Calculated properties

CH<sub>3</sub>NC(CH<sub>2</sub>)NCH<sub>2</sub> + O → CH<sub>3</sub>NC(CH<sub>2</sub>)NCH + OH reaction with all species adsorbed on Ru(10-11)
functional: harmonic transition-state theory on RPBE//rev-vdW-DF2
log₁₀(k<sub>1</sub>/s⁻¹), forward step, per site with θ = 1 for each adsorbed reactant, T = 200 °C: -1.5
log₁₀(k<sub>1</sub>/s⁻¹), forward step, per site with θ = 1 for each adsorbed reactant, T = 300 °C: 1.1
log₁₀(k<sub>1</sub>/s⁻¹), forward step, per site with θ = 1 for each adsorbed reactant, T = 400 °C: 2.9
log10(k<sub>rev</sub>/s⁻¹) at 300 °C, per site at unit coverages: 3.8